DFT results

Within DFT-r2SCAN, the (210) surface plane of orthorhombic zirconium phosphide (ZrP<sub>2</sub>) (Pnma, No. 62) is found to have an electron work function of 4.11 eV.